Crystal	Space group	Case	Theory	Remark	Ionization energy [eV]	experiment
Sn5GeSi6P12	-	sheet	GGA-PBEsol	doubtful	5.56	-
(100) SnGeSi surface	Imm2	4.1 Å film, hydrogen-capped	r²SCAN	-	5.06	-
(110) ordered Ge0.5Si0.5O2 surface	C222_1	5.0 Å film	PBE0@PBE	-	10.17	-
Mo2Te3S	Cm	sheet, 2 layers	LDA	doubtful	5.45	-
ordered GeS0.5Se0.5	-	sheet	GGA-PBE	-	4.67	-
rutile-type ZrO2	P42/mnm	(001) surface, 9.7 Å film	GGA-PBEsol	-	6.05	-
SnPbSeTe	P4/nmm	(100) surface, 8.8 Å film	LDA	-	4.55	-
(11-20) PbMgSeTe surface	R3m	4.3 Å film	GGA-PBE	-	5.19	-
SnPtS4	C2/m	sheet, 1 layer	GGA-PBE	-	6.28	-
(010) ordered Hf0.5Zr0.5O2 surface	Pmmn	7.1 Å film	BLYP	-	5.53	-
(11-20) MgZnSSe surface	P3m1	8.1 Å film	revPBE+D3(BJ)	-	6.08	-
Bi2OS2	-	sheet	r²SCAN	-	5.15	-
(10-10) wurtzite magnesia surface	P6_3mc	5.7 Å film	LDA	-	5.90	MgO (Fm-3m): ionisation energy 6.7 eV (MIES)
W2MoTe2S2Se2	-	sheet	GGA-PBEsol	-	5.11	-
zinc-blende BP	F-43m	(110) surface, 6.4 Å film	GGA-PBE	-	5.77	-
SnGeSSe	Pmc2_1	sheet, 2 layers	HSE06@PBE	doubtful	5.16	-